* La3Co2 (R-3): BLYP formation energy -0.04 eV/atom
* rhombohedral Ge2SiN4 (R3m), +4.5% biaxial strain in the (11-20) plane: PET-OMAD-S (machine-learned potential) energy relative to the unstrained cell 65.86 meV/atom, mean in-plane stress, positive in tension 23.17 GPa
* V2MoReS8, nanosheet: PBE work function 5.78 eV
* cesium-I, -3% biaxial strain in the (111) plane: r2SCAN computed band gap 0.00 eV [lab value: unstrained Cs (bcc, Im-3m): band gap = 0 eV (a metal, no gap)]
* 2H-SiGe: PET-OMat-S (machine-learned potential) formation energy 0.03 eV/atom
* rhombohedral Pd3Bi2Te2 (R-3m): SevenNet-l3i5 (machine-learned potential) formation energy -0.30 eV/atom
* hexagonal Au2AgSb (P-6m2): SevenNet-l3i5 (machine-learned potential) lowest optical phonon at the zone centre (negative if imaginary) 25.83 cm⁻¹
* Sr2ZrTiO6 (P4/mmm), at 2 GPa: r2SCAN computed band gap 2.29 eV